Simulation summary

With DFT-r2SCAN, we obtain for a Ga atom (bonded to 4 O; 2.53 Å from the defect) at interstitial H (charge -1; as H on metal; nearest metals Ga at 1.5 Å, Ga at 2.5 Å, Ga at 2.7 Å, In at 2.9 Å and In at 3.2 Å) in amorphous In-Ga-Zn oxide (In:Ga:Zn = 2:3:1) (remark: not checked against measurements; a learned potential made the glass; usually not the lowest form at this charge; without the cell's charged background, about 0.2 eV higher per unit of positive charge; with the core hole its sign may differ) an initial-state Ga 1s core-level binding energy shift relative to the Ga average in the defect-free film of -0.03 eV and a ΔE_B(Ga 1s, initial state) with respect to the same site in the defect-free cell of 0.01 eV.

Calculations on an O atom (bonded to 4 Zn; 2.89 Å from the defect) at an O vacancy (charge 0; the missing O was bonded to 4 Zn; nearest metals Zn at 1.6 Å, Zn at 1.7 Å, Zn at 1.8 Å, Zn at 2.0 Å and Zn at 3.4 Å) in amorphous In-Zn oxide (In:Zn = 1:5) with DFT-r2SCAN (remark: such values missed their lab check; a learned potential made the glass) yield a ¹⁷O C_Q of 2.04 MHz and a quadrupolar asymmetry parameter η_Q of 0.46.